r²SCAN+rVV10 predicts that the band of the Si-H stretch of SiH bonded to two Si and Sn (one mode per cell) at the reacting site after the step SiH4(g) → SiH3* + H* (at the two atoms of one dimer (bare Si and bare Sn)) on Si(001)-2×1 surface without adsorbates (2.4 nm² cell) (remark: the product may have lower forms) has a wave number (harmonic) of 2161 cm^-1, a ν_anh (Morse estimate) of 2082 cm^-1 and a harmonic wavenumber with deuterium substituted for hydrogen of 1555 cm^-1.
rev-vdW-DF2 predicts that the band of the wag of CH2 bonded to C and N (mixed with the umbrella of CH3 bonded to C; 3 modes per cell) at the reacting site after the step O-H* + Hf(NEtMe)4 → O-Hf(NEtMe)3* + HNEtMe on a-SiO2 surface at a coverage of 4.1 OH/nm² (1.5 nm² cell) (remark: such values missed their lab check in r2SCAN+rVV10; one small patch, and a learned potential made the glass; the product may have lower forms) has a mean harmonic wavenumber weighted by IR intensity of 1329 cm^-1.